First-principles data

Formula & Symmetry & System & Functional & Enthalpy of formation [eV atom⁻¹] \\
\hline
monoclinic WTeO$_{5}$ & P2$_{1}$, No. 4 & NM calculation & r2SCAN+rVV10 & -1.79 \\